DFT results

Calculations on the reaction Mo(CO)(NO)* → Mo(CO)* + NO* on Mo(321) with rev-vdW-DF2 (remark: this method missed its lab check) yield a forward barrier E_a,fwd, referenced to the adsorbed reactant of 0.65 eV.

Calculations on gadolinium-doped Hf0.5Zr0.5O2 in the polar Pca2_1 phase, Gd on 6.25% of cation sites with compensating V_O on 1.56% of O sites (stress-free, one quasi-random Hf15Zr15Gd2O63 cell, uniform polarization reversal with the polar and spacer layers swapping roles) with r²SCAN+rVV10 (remark: 4f levels left out) yield a V/N_cation at the transition state of 33.94 Å³ and a calculated energy gap (at the transition state) of 4.05 eV.

With a collision-limit estimate on PBE0-D3(BJ) with Lindemann falloff, we obtain for the gas-phase reaction SiH3CH3 → SiH2CH3 + H (remark: not checked against measurements) a log₁₀ k_ub (s⁻¹), upper bound at T = 300 °C and p(N2) = 100 Pa of -16.3.

Calculations on an O atom (neighbours Ga at 1.82 Å (which has 4 O), In at 2.11 Å (5 O), In at 2.27 Å (6 O); 2.36 Å from the defect) at interstitial H (charge -1; as H on metal; nearest metals In at 2.0 Å, Ga at 2.1 Å, In at 2.2 Å, Ga at 2.6 Å and Ga at 3.0 Å) in amorphous In-Ga-Zn oxide (In:Ga:Zn = 2:2:1) with r2SCAN (remark: such values missed their lab check; a learned potential made the glass; usually not the lowest form at this charge) yield an electric quadrupole coupling constant C_Q of the O-17 nucleus of -5.05 MHz and a quadrupolar asymmetry parameter η_Q of 0.87.

Calculations on polar orthorhombic (Pca21) ZrO2 with Sr on 6.25% of the cation sites and compensating vacancies on 3.12% of the O sites, with the dopants filling adjacent cation planes in turn, normal to the polar phase's c axis (stress-free, Zr30Sr2O62 cell, uniform polarization reversal with the polar and spacer layers swapping roles) with PBEsol (remark: not checked against measurements) yield a ferroelectric switching barrier of 67.1 meV per formula unit, an energy offset of the reversed-polarization state from the starting state, without dopant migration of 52.1 meV per formula unit and a P_sp (half the switching charge along c) of 45.3 μC/cm².

With r2SCAN, we obtain for tin-doped SiGe (F-43m) with a dopant concentration of 3.7×10²⁰ atoms/cm³ (1.56% of the germanium replaced) (ordered alloy, periodic array of neutral dopants, at the undoped r2SCAN lattice, no spin-orbit coupling) (remark: not checked against measurements) a conduction band energy at the L point with respect to the CBM in the pristine host of 0.421 eV and a dopant-induced change in the L-valley offset from the conduction band edge of -0.001 eV.

Calculations on the water-solvated [Cu(C4H4O6)(H2O)3] complex (octahedral, doublet, ligand bound by 1 alcohol OH and 2 carboxyl O, protonated at alcohol O and coordinated alcohol O; ligand, in any protonation state: L-tartrate) with B3LYP-D4/C-PCM with no outer waters yield a Cu–O_carboxyl bond distance of 1.976 Å, a bond length from Cu to the ligand's alcohol OH of 2.377 Å, a distance from Cu to the nearest coordinated water oxygen of 2.042 Å and a length of the longest copper–water bond of 2.336 Å.

Calculations on the point defect Sn_As in AlAs (aluminum arsenide) with HSE06 (remark: not checked against measurements) yield a full width at half maximum of the emission band at 300 K for electron capture at charge 0 of 0.34 eV.

Calculations on the gas-phase dissociative ionization e⁻ + AlMe2(OEt) → AlMe(OEt) + CH3⁺ + 2 e⁻ with PBE0-D3(BJ)//ωB97X-D3(BJ) (remark: not checked against measurements) yield a thermochemical onset at 0 K of 13.36 eV.

With r²SCAN + defect scattering theory, we obtain for the point defect Cl_Si in cubic Ni3Si (trinickel silicide) (Pm-3m, No. 221) (remark: not checked against measurements) a residual resistivity per atomic percent in the dilute limit of 34.8 μΩ cm per at.%.

Calculations on ZnO (hexagonal, P63mc) with 6.25% Y occupancy on the Zn site (2.6×10²¹ cm⁻³) (periodic array of neutral dopants, at the undoped r2SCAN lattice, no spin-orbit coupling) with r2SCAN (remark: not checked against measurements) yield a shift of the lowest VBM sublevel (doped − undoped) of -0.582 eV, a spectral weight carried by the lowest component of the split valence band maximum of 8 %, a doping-induced shift of the second-lowest VBM-derived level of 0.004 eV and a VBM spectral weight (second split component from the bottom) of 76 %.

With r²SCAN+rVV10, we obtain for antipolar orthorhombic (Pbca) Hf0.5Zr0.5O2 doped with 3.12 cat.% Mg, charge-compensated by oxygen vacancies on 1.56% of the O sites (clamped to the polar phase's (001) plane at -2% biaxial strain, in its own lowest orientation, one quasi-random Zr16Hf15MgO63 cell) (remark: not checked against measurements) a calculated energy gap (counting any defect levels) of 4.31 eV.

Calculations on perovskite RbTaO3 (stress-free, space group Amm2, pseudocubic axes a ≤ b ≤ c, single domain at 0 K and fixed strain) with r²SCAN+rVV10 with PBEsol's Born charges and ε∞ (remark: this method missed its lab check; functionals disagree on whether it's polar; the cell is polar, so this may be a frozen ferroelectric's response; one mode may be slightly unstable; the soft mode is very sensitive to the pseudopotentials) yield a differential permittivity along a averaged over fields from −1 to +1 MV/cm of 177, an electric-field-induced polarisation in the a direction at 1 MV/cm of 15.63 μC/cm² and a volumetric energy density on charging to 1 MV cm⁻¹ along a of 4.09 J/cm³.

With transition-state theory on r²SCAN+rVV10, we obtain for the reaction [C5H14NSi]* + Ru(EtCp)(dmpd) → dmpd* + [C5H14NSi]Ru(EtCp)* (Ru(EtCp)(dmpd) = (2,4-dimethylpentadienyl)(ethylcyclopentadienyl)ruthenium) at a full inhibitor layer of (dimethylamino)trimethylsilane (bound by SiMe3(NMe2) → SiC5H14N* + ½ H2; 1.9 per nm²) on bare Ru(0001) slab (1.57 nm² cell, gas at 10 Pa) (remark: not checked against measurements; from a constrained structure, not a true saddle; with estimated vibrations) a lg(A/s⁻¹) for the forward reaction of the adsorbed reactant, T = 250 °C of 14.0 and a log10(k/s⁻¹) from the adsorbed state at 250 °C of -29.3.

Calculations on the reaction SiH3N(C(CH3)(NCH(CH3)2))(CH(CH3)2)* → SiH2N(C(CH3)(NCH(CH3)2))(CH(CH3)2)* + H* on Ni/Si-terminated NiSi(111) with optB88-vdW//rev-vdW-DF2 (remark: not checked against measurements) yield a ΔE_rxn (species adsorbed separately) of -1.36 eV.

With B2GP-PLYP-D3(BJ)//ωB97X-D3(BJ), we obtain for gaseous LuBr2 (name: lutetium dibromide) (remark: not checked against measurements) a vertical ionization energy of 7.03 eV, an ionization energy (adiabatic) of 6.92 eV, a vertical electron affinity EA_v of 1.60 eV, an electron affinity (adiabatic) of 1.81 eV and a vertical detachment energy of the anion of 1.86 eV.

Calculations on aqueous [Cu(C6H5O7)(OH)(H2O)]²⁻ (square pyramidal, doublet, ligand bound by 1 alcohol OH and 2 carboxyl O, protonated at coordinated alcohol O; ligand, in any protonation state: citrate) with B3LYP-D4/C-PCM with 12 explicit outer waters yield a Cu–O(ligand carboxyl) bond distance (mean) of 1.988 Å, a mean bond length from Cu to the ligand's alcohol OH of 2.303 Å, an average Cu–O(hydroxide) bond length of 1.929 Å, a ⟨r(Cu–OH2)⟩ of 2.025 Å, a number of H-bonds donated to outer-shell waters of 2 and a number of hydrogen bonds donated to the solute by outer-shell water molecules of 10.

With r2SCAN, we obtain for an O vacancy in a stack of amorphous HfO2 between TiN(001) electrodes with 5.2 more O per nm² (2.1 Å from the electrode's outer plane at interface 1, at a site bonded to 1 Hf + 1 Ti, 8.6×10¹³ per cm²) (remark: one site in one model) a ΔN_Bader of the electrode due to the defect (positive for electrons gained) of 0.78 and a shortest distance d(Ti–Hf) across the vacancy site of 4.53 Å.

Calculations on an O vacancy near the interface of amorphous Al2O3 on bixbyite In2O3(001) (1.2 Å into the amorphous Al2O3 from interface 1, total charge +2, reaction: H in the O vacancy + H on a nearby anion → the vacancy + H2) with HSE06 + transition-state theory with a kT/h prefactor (remark: one path at one site in one model; the reactants have a lower arrangement; not checked against measurements) yield a base-10 logarithm of the zero-point-corrected forward rate in s⁻¹ at 125 °C of 5.2 and a base-10 logarithm of the zero-point-corrected forward rate in s⁻¹ at 400 °C of 8.6.

With PBEsol ΔSCF on HSE06 geometries, we obtain for a Si atom (bonded to 3 N at 1.79 to 2.07 Å; 3.5 Å from the defect's centre; 6.2 Å into the amorphous Si3N4 from the interface) at an N vacancy (charge -3; 4.6 Å into the amorphous Si3N4 from the interface) in a stack of SiO2/Si3N4 (remark: atoms' shifts narrowly missed their lab check; one small model of the interface; atoms move off their sites; the frozen core made Si's shifts 12% too large in test molecules) a screening contribution to the Si 2p binding-energy shift with respect to the average inside the a-Si3N4 without the defect of -0.20 eV.

With PBE0-D3(BJ)//ωB97X-D3(BJ), we obtain for the gas-phase dissociative electron attachment e⁻ + i-C3F7I → i-C3F7⁻ + I (parent molecule: heptafluoro-2-iodopropane) (remark: not checked against measurements) a thermochemical onset at 0 K of -0.32 eV.

Calculations on an O atom (neighbours In at 2.06 Å (which has 6 O), In at 2.09 Å (4 O), In at 2.12 Å (6 O); 3.33 Å from the defect) at an O vacancy holding one H (charge 0; as H on metal; the missing O was bonded to 2 In and 2 Ga; nearest metals In at 1.7 Å, Zn at 1.8 Å, Ga at 2.2 Å, Ga at 3.2 Å and Ga at 3.6 Å) in amorphous In-Ga-Zn-O (In:Ga:Zn = 2:3:1) with HSE06 on r²SCAN geometries (remark: a learned potential made the glass; it may ionize in a larger cell; this form is never the stable one in HSE06) yield a s contribution to the local spin moment in the PAW sphere of 0.007 electrons and a p component of the local spin magnetization in the PAW sphere of 0.052 electrons.

With ωB97M-V/SMD//B3LYP-D4, we obtain for Si–H oxidation in SiH(SiH3)2–H (Si cluster model) by Cl2(aq) (3 further explicit waters, etchant at 1 mol/L, one-step oxidation) (remark: this method missed its lab check) a ΔE_elec of the reactant complex vs. separated reactants of -23.4 kJ/mol, an electronic energy of the transition state relative to the separated reactants (Si-O forms, H-Cl forms, Si-H breaks, Cl-Cl breaks and 2 H transfers) of 0.9 kJ/mol and a ΔE_elec of the product complex vs. separated reactants of -364.1 kJ/mol.

Calculations on gaseous ReO3 (name: rhenium trioxide) with ωB97M-V//ωB97X-D3(BJ) (remark: unsure, as CCSD(T) disagrees) yield a vertical ionization energy of 11.32 eV.